{"formula": "Al2SiTe", "sg": "I-42d", "case": "gap: HSE06, wavelength: 1550, thickness: 500", "xc": "r2SCAN with spin-orbit coupling, by independent particles and with the shift to HSE06's gap", "spread of the absorption onset energy E_onset between polarisations (with SOC) [eV]": 0.06, "absorption coefficient α at λ = 1550 nm (SOC included) [per μm]": 0, "solar cell efficiency limit η_max at 500 nm absorber thickness including spin-orbit interaction [%]": 7.5, "electronic part of the relative permittivity at the IPA level with spin-orbit effects": 9.40}
{"formula": "Ba3ZnO4", "sg": "R-3c", "xc": "DFT-r2SCAN", "calculated density [g cm⁻³]": 6.02, "energy above the lowest-energy combination of other phases [meV atom⁻¹]": 28, "cohesive energy of the solid [eV/atom]": 4.86}
{"formula": "orthorhombic HgZn3Se4", "sg": "Pmn21", "xc": "DFT-HSE06", "computed minimum direct band gap [eV]": 1.70}
{"formula": "trigonal NiAuGe2", "sg": "P-3m1", "xc": "DFT-r2SCAN", "ω_p,mid/ω_p,max (principal values)": 1, "flat-surface absorptance averaged over the solar spectrum [%]": 33, "light transmittance τ_v of a layer of thickness 10 nm under daylight illumination [%]": 25, "quasi-static Q_LSPR (−ε_1/ε_2) at 633 nm": 0.42, "optical reflectance for 633 nm light [%]": 64, "absolute reflectance anisotropy between polarizations at 633 nm [points]": 4}